Calculated properties

rMS-RPBEl run on TiFeN (space group P4/nmm) finished: volume = 10.5 Å3/atom
HSE03 run on Pd₂Ni (space group I4/mmm), spins alternating (101) planes (remark: doubtful: the cells may be in different spin or electronic states, so their differences needn't come from the stated change) finished: mean density of states in a window of roughly ±0.4 eV centred on EF = 0.455 states/eV per atom, largest local spin magnetic moment μ_spin = 1.464 μB
r2SCAN+D3(BJ) run on C₁₀H₈Cl₂CuI₂N₂ (space group P1̄), +0.5% uniaxial strain along [100] (remark: doubtful) finished: CBM effective mass = 3.18 mₑ
LDA run on Zr2FeIr (space group P4/mmm), spins up-up-down (remark: doubtful) finished: energy referenced to the calculation started from parallel spins = 12.59 meV per Fe atom
HSE06 run on Na2IrF6 (space group P-31m), +1% biaxial strain in the (0001) plane, other dimensions held finished: average nearest-neighbour interatomic distance = 2.029 Å, minimum first-shell distance around F = 1.941 Å, maximum distance from F to its first-shell neighbors = 1.941 Å
PBEsol run on CaTiIrAl (space group P4/nmm) (remark: doubtful: the average over energy may be far from the value at the Fermi level itself, and can even change the other way) finished: mean density of states in a window of roughly ±0.2 eV centred on EF = 0.321 states/eV per atom
r²SCAN run on AgVO3 (space group R-3) finished: heat of formation = -1.86 eV atom⁻¹
rev-vdW-DF2 run on 1T-SnSe₂ (space group P3̄m1) finished: frequency of the lowest Γ-point optical mode (negative values denote imaginary frequencies) = 119.7 cm⁻¹
r2SCAN+rVV10 run on Pt₂Ti₃Si₄ (space group P3m1) finished: volume = 16.4 Å3/atom
SevenNet-l3i5 (machine-learned potential) run on Lu2SSe2 (space group C2) finished: Voigt–Reuss–Hill shear modulus = 26.07 GPa, VRH Young's modulus = 65.54 GPa, highest Gamma-point phonon wavenumber of the calculated cell = 258.9 cm⁻¹, ΔE vs. Immm order = -3.439 meV per atom, Poisson's ratio (Voigt–Reuss–Hill average) = 0.257, aggregate compressional wave velocity VP = 3.438 km s⁻¹
WC run on FeAu (space group Pm-3m) (remark: not the ground state) finished: net magnetization = 1.48 Bohr magnetons per atom
HSE06 run on NaFeAlH₆ (space group P312), -1.5% biaxial strain in the (0001) plane finished: volume = 8.8 Å3/atom
PBEsol run on FeMoSe₄ (space group P2/c) finished: volume = 17.8 Å3/atom
MACE-MPA-0 (machine-learned potential) run on VMoPt₄ (space group Pmmm) finished: bulk modulus B0 = 273 GPa
SevenNet-l3i5 (machine-learned potential) run on BaCuO6I (space group P-31c) finished: bulk modulus B0 = 80 GPa
LDA run on Ba₂Sr₂Se₃Te (space group I4/mmm), at 6 GPa finished: calculated minimum direct energy gap = 1.646 eV
HSE06 run on Ti6RhPd (space group Pm-3) finished: heat of formation = -0.40 eV atom⁻¹
WC run on Mg2FeO4 (space group Cmmm), spins 120° spiral finished: net magnetization = 0.00 Bohr magnetons per atom
HSEsol run on Ba₃La₆CoCu₂ (space group P3̄1c) finished: calculated E_gap = 0.00 eV
HSE06+BSE run on Mg₃P₂O₈ (space group Cmce), +2% biaxial strain in the (001) plane, other dimensions held finished: Eb (lowest direct exciton) = 0.871 eV, real part of the complex refractive index at 589 nm with excitonic effects = 1.708; vs experiment: unstrained Mg3P2O8 (farringtonite, P21/c): refractive index 1.54 (at 589 nm, least principal value, natural mineral)
MACE-MPA-0 (machine-learned potential) run on V₆CSb (space group R3̄) finished: second-order elastic constant C11 = 177.4 GPa, second-order elastic constant C12 = 138.9 GPa, second-order elastic constant C13 = 111.1 GPa, second-order elastic constant C33 = 237.3 GPa, second-order elastic constant C44 = 4.67 GPa
vdW-DF-C09 run on HfNb₂MoC₄ (space group C2/m) finished: mean density of states in a window of roughly ±0.2 eV centred on EF = 0.422 states/eV per atom
PBEsol run on Zr₂RuNiBi₂ (space group I4̄2d) finished: bulk modulus B0 = 130 GPa
TM run on CuCrTe₂ (space group R3̄m), at 8 GPa finished: net magnetization = 0.57 Bohr magnetons per atom